Computed values

Calculations on the (11-20) surface of MoRhCo2 (space group P3m1) (4.0 Å film) with SOGGA yield a net moment of 1.01 μB per atom. Calculations on Sc3URe8 (space group P3m1) with DFT-r2SCAN yield a net moment of 0.17 μB per atom. Calculations on Co5Ge3 (space group P63/mcm) with DFT-PBEsol yield a net moment of 0.34 μB per atom. With PBEsol+U+SOC, we obtain for the (11-20) facet of TbGa2 (space group P6/mmm) (t_film = 8.4 Å) a net moment of 2.08 μB per atom. With PBEsol+U, we obtain for Nd2Fe2O3Se2 (space group I4/mmm) a net moment of 1.59 μB per atom. With GAM, we obtain for a (001) surface slab of Ir2O2F3 (film thickness ~11 Å, plane indexed on the ordered lattice, Cl replacing the outermost F atoms) a net moment of 0.12 μB per atom. Calculations on an ultrathin sheet of MnGeSe4 (space group P2/m) (N = 2 layers) with DFT-HSE06 yield a net moment of 0.46 μB per atom. With HISS, we obtain for the (10-11) facet of IrCo (space group P-3m1) (t_film = 4.4 Å) a net moment of 1.55 μB per atom. With DFT-HSE06, we obtain for the (001) facet of Pt6Ni5P (space group Immm) (t_film = 17.2 Å) a net moment of 0.64 μB per atom. Calculations on a (100) surface slab of TbIr2Ge2 (approximately 8 Å thick) with DFT-PBEsol yield a net moment of 1.18 μB per atom. Calculations on the (10-10) surface of CrPdAs (space group P-62m) (16.8 Å film) with DFT-r2SCAN yield a net moment of 1.11 μB per atom. Calculations on TaWCo6 (space group Pmm2) with DFT-PBEsol yield a net moment of 0.30 μB per atom.